formula; space group; system; method; remark; result
hydroxylated (-111) surface of monoclinic ZrO2 (2.3 terminal OH/nm², 2.3 bridging OH/nm², 2.3 H2O/nm²); -; "C atom (in C9H24HfN3; bonded to 3 H and C; one of 3 alike) of the adsorbed product of the step O-H* + Hf(NEtMe)4 → O-Hf(NEtMe)3* + HNEtMe, coverage 0.75 per nm²"; r2SCAN+rVV10; the product may have lower forms; "bond length C-H 1.09 Å; bond length C-C 1.53 Å; height above the adsorbate-free surface's top heavy atom 2.9 Å"
W diffusion along the fcc Rh Σ3[1-10](112) STGB; -; -; r²SCAN; this method missed its lab check; "energy of the substitutional W above the most stable state of W there 0.00 eV; energy of the pair of substitutional W and a vacancy on Rh sites above the most stable state of W there 1.45 eV; energy of the W interstitial or interstitialcy above the most stable state of W there 2.76 eV"
amorphous indium gallium oxide with an atomic In:Ga ratio of 2:1; -; O atom (bonded to 3 In and 1 Ga at 1.86 to 2.32 Å), defect-free, quenched sample 7; r2SCAN with semicore states; "such values missed their lab check; a learned potential made the glass"; quadrupole coupling C_Q of ¹⁷O 3.14 MHz
gas-phase ligand exchange between SnH2Cl2 and SiH4 to form SnH3Cl and SiH3Cl; -; -; PW6B95-D3(BJ)//ωB97X-D3(BJ); not checked against measurements; reaction enthalpy at 298 K -1.3 kJ/mol
Ir(111) with a quarter monolayer of O adsorbed at fcc hollows in a (2×2) pattern; -; "Cl atom (bonded to Nb; Cl-Nb 2.34 Å) of intact adsorbed NbCl5, coverage 0.98 per nm²"; PBEsol ΔSCF on r2SCAN+rVV10 geometries; "its lab check passed, but had no case like this; partly dissociated, with a bond stretched by over 18%; at best metastable, as a reacted form is lower; a bond of the surface opens"; core-level Cl 2p3/2 binding energy (from the Fermi level, calibrated to one measured line) 197.41 eV
amorphous TiSi with one added Bi atom; -; relaxed from the largest voids, mean over sites; r²SCAN; "not checked against measurements; a learned potential made the glass"; solution energy (against bulk Bi) 1.67 eV
tetragonal InAlP2; No. 115; Ir_Al; DD-RSH-CAM; "spin-orbit coupling matters here, and is left out; less sure for a partly filled d or f shell; a charge may not be stable"; "transition level above valence band (-1/-2) 2.11 eV; transition level below conduction band (-1/-2) 0.27 eV"
tetragonal Al2SbAs; No. 115; F_i, an ordered alloy; DD-RSH-CAM; -; "distance from the F atom to its nearest neighbour, Al (charge +1) 1.74 Å; distance from the F atom to its nearest neighbour, Al (charge 0) 1.85 Å; distance from the F atom to its nearest neighbour, Al (charge -1) 1.93 Å"
Ru(CH2CHCHCH2)(CO)3* dissociation to Ru(CH2CHCHCH)(CO)3* + H* on O/Ru(0001) with 10.1 O atoms/nm²; -; 1.59 nm² cell; harmonic transition-state theory on rev-vdW-DF2; "this method missed its lab check on clean surfaces' barriers; may be too fast, as any rise to the separated fragments isn't counted"; log10 of the reaction probability per collision from the gas (300 °C, if the layer doesn't block it) -1.8
bixbyite indium oxide; -; Ti_In-Zn_In, charge +1, spin 1/2, on the In site with 6 O at a mean 2.19 Å and the In site with 6 O at a mean 2.19 Å, about C1 symmetry, nucleus: Zn with 4 O at 1.98 to 2.13 Å, part of the defect, 2.68 Å from the atom with the most spin; HSE06; a lower, rearranged state exists; "quadrupole coupling eQVzz/h of ⁶⁷Zn -9.16 MHz; field-gradient asymmetry η 0.77; net spin on the atom (in its Voronoi cell) 0.001 electrons; net s spin on the atom (in its PAW sphere) -0.004 electrons; net p spin on the atom (in its PAW sphere) -0.004 electrons; net d spin on the atom (in its PAW sphere) 0.010 electrons"
a free-standing (100) film of 3 cation layers cut from α-PbO2-type (Pbcn) SnO2; -; indexed on a 4.7 × 5.7 × 5.2 Å cell, bare; HSE06 on r2SCAN+rVV10 geometries; "not checked against measurements; the k-mesh can miss a band edge"; "ionisation energy (mean of both faces) 9.09 eV; electron affinity (mean of both faces) 6.21 eV; calculated band gap (counting any surface states) 2.87 eV"
amorphous SiOₓ with x = 1.75 (modelled as Si40O70); -; reaction Si-O + HBr → Si-Br + H-O of one molecule with one Si-O bond, at one 1.63 Å bond picked as typical, with the attacked Si bonded to 3 O and 1 Si, and the leaving O to 2 Si at an angle of 147° to the bond; rev-vdW-DF2 on r2SCAN+rVV10 geometries; "the same calculation in r2SCAN+rVV10 missed its lab check on reaction energies; the glass is a bond-switching model; the attacked bond doesn't fully break"; reaction energy (from the free gas and the empty glass, negative if favourable) 1.14 eV
Ru(0001)/w-AlN(0001)/Ru(0001) junction in short circuit; -; 8 cation planes thick, hcp Ru strained to fit the film, abrupt single-domain model, with 1/3 H added for each outermost cation at its top interface; PBEsol with a finer k-mesh on r2SCAN+rVV10 geometries; not checked against measurements; energy difference between the polarities (polarized up minus down) -0.38 J/m²
clean GaN(10-10) surface; -; etch step PF3(g) → F (on 1 Ga) + PF2 (on 1 Ga and 1 N), with the surface's Ga-N formed, and Ga-N parted (PF3 breaking its P-F bond), 0.99 nm² cell; r2SCAN+rVV10; the saddle covers only a later part of the step; zero-point correction to the transition-state energy (relative to the separated reactants) 0.04 eV
rock salt Al0.67Sc0.33N with Zn on 8.33% of the cation sites and Si on 8.33% of the cation sites; -; stress-free, one quasi-random Al24Sc16Si4Zn4N48 cell; r2SCAN+rVV10; -; "effective coordination number of Si 5.5; mean bond length of Si 1.960 Å; effective coordination number of N 5.5; mean bond length of N 2.082 Å"
Ti(CH3CH(CH3)O)4 adsorbed on Si/Ti-terminated C54-TiSi2(131) (axes a < b < c); -; -; r2SCAN+rVV10//rev-vdW-DF2; the same calculation in rev-vdW-DF2 missed its lab check on binding energies; "harmonic free energy of adsorption at 10 Pa (200 °C) -2.26 eV; harmonic free energy of adsorption at 10 Pa (300 °C) -1.90 eV; harmonic free energy of adsorption at 10 Pa (400 °C) -1.55 eV"